{"compound": "Fe3RuTa4", "space_group": "P4/mmm, #123", "method": "DFT-PBEsol", "remark": "without LO-TO splitting", "highest optical phonon frequency at Γ [cm^-1]": 220}
{"compound": "SnCuAu2", "space_group": "R3m, #160", "method": "SevenNet-0 (machine-learned potential)", "remark": "without LO-TO splitting", "highest optical phonon frequency at Γ [cm^-1]": 171}
{"compound": "Nb2Pd2GeSi", "space_group": "Pmc21", "method": "DFT-PBEsol", "remark": "without LO-TO splitting", "highest optical phonon frequency at Γ [cm^-1]": 391}
{"compound": "ordered Si0.25Ge0.75", "space_group": "P-4m2, #115", "method": "PET-OMat-S (machine-learned potential)", "remark": "without LO-TO splitting", "highest optical phonon frequency at Γ [cm^-1]": 383}